{"formula": "Ru(0001), with a quarter layer of O in hcp hollows (2×2)", "case": "B atom (in BCl2; bonded to 2 Cl, and to O of the surface) of reacted BCl3 (split into BCl2 (on O and Ru) and Cl (on Ru)), coverage 0.99 per nm²", "xc": "r2SCAN ΔSCF on r2SCAN+rVV10 geometries", "remark": "its lab check passed, but had no case like this; other products may be lower", "binding energy Eb of the boron 1s level with respect to the Fermi energy after calibration to one experimental line [eV]": 191.42}